| Crystal | Theory | Energy above the quartz form [kJ/mol per T] |
|---|---|---|
| STF-type SiO2 at 252 K and 8 bar | PBE-D3(BJ) | 10.8 |